Computed values

Calculations on CoNi2Cu (P4/mmm) with r2SCAN yield a maximum local moment m_max of 2.03 Bohr magnetons, a μ_0M_s of 0.84 T, an absolute value of the spin polarization at EF of 61 % and a min(E_non-FM) − EFM of 7 meV per magnetic atom.

With r2SCAN+rVV10, we obtain for rhombohedral Lu2NaKTe4 (R-3m) an enthalpy of formation of -1.53 eV/atom.

With r2SCAN, we obtain for hexagonal Tc4WN3 (P-6m2) a net magnetic moment μ of 0.00 μ_B/atom.

With PBEsol, we obtain for Li2TiSiO5 (P-1) a density of 3.15 g/cc.

Calculations on EuB2O3F2 (P31m) with r2SCANh yield a r2SCANh band gap of 3.98 eV and a ΔEg (smallest vertical gap minus band gap, r²SCANh) of 0.00 eV.

With r2SCAN, we obtain for ilmenite-type lithium metaarsenate a computed Eg of 4.60 eV.

With HSE06, we obtain for hexagonal TaI3Br2 (P63/mmc) a computed Eg of 2.73 eV.

Calculations on tetragonal Bi2MgLi3 (I-42d) with r2SCAN yield a density of 5.08 g/cc and a D(EF) of 0.538 per eV per atom.

With r2SCAN, we obtain for cubic Fe3LiN (Pm-3m) an enthalpy of formation of -0.01 eV/atom.

Calculations on orthorhombic TcSc3C4 (Immm) with r2SCAN yield a bulk modulus K of 191 GPa.

With r2SCAN+U fit to orders, Monte Carlo, we obtain for CoFe2O2F4 (P42/mnm) (transition: Néel) a Néel temperature from energy mapping of 229 K.

With r2SCAN, we obtain for thiogallate-type cadmium aluminum selenide a bulk modulus K of 39 GPa. In experiments on it, the bulk modulus is 52.1 GPa (defect chalcopyrite, second-order Birch-Murnaghan fit, high-pressure X-ray diffraction).